[r2SCAN] VRhPdCu in No. 99: critical temperature for antiferromagnetic order = 265 K, mean-field estimate of the ordering temperature = 319 K, Weiss temperature θW = 179 K, spin wave (SW) bandwidth WSW = 219 meV, highest magnon speed = 36 km/s
[r2SCAN] Ca4Ga2Si5 in No. 10: intensity reflection coefficient at 450 nm = 49 %, intensity reflection coefficient at 550 nm = 49 %, intensity reflection coefficient at 633 nm = 44 %, intensity reflection coefficient at 650 nm = 44 %
[r2SCAN] ScTaAl2 in No. 123: elastic tensor component C11 = 237 GPa, elastic tensor component C12 = 54.7 GPa, elastic tensor component C13 = 67.0 GPa, elastic tensor component C33 = 204 GPa, elastic tensor component C44 = 107 GPa, elastic tensor component C66 = 37.8 GPa
[r2SCAN] Ca2AuZn2As3 in No. 194: Au 5d PDOS per atom integrated over occupied states = 9.5, occupied Au 5d band center relative to the Fermi level = -5.73 eV, Zn 3d PDOS per atom integrated over occupied states = 10, occupied Zn 3d band center relative to the Fermi level = -8.16 eV, As 4s PDOS per atom integrated over occupied states = 1.8, occupied As 4s band center relative to the Fermi level = -11.82 eV
[r2SCAN] Ce2Pt8P in No. 38: DOS(EF) = 0.68 per eV per atom
[HSE06] YbIrF6 in No. 225: computed minimum direct band gap = 2.67 eV
[r2SCAN] CaYPdPt in F-43m: E_f = -1.0 eV/atom
[r2SCAN] ZrTe3O8 in No. 206: electron effective mass mn* (density of states) = 2.0 mₑ, effective density of states in the conduction band at room temperature = 7.3e+19 per cm³, energy separation to the next conduction band = 0.00 eV, effective mass of holes = 9.8 mₑ, DOS effective mass m*_DOS (holes) = 12 mₑ, effective density of states in the valence band at room temperature = 9.8e+20 per cm³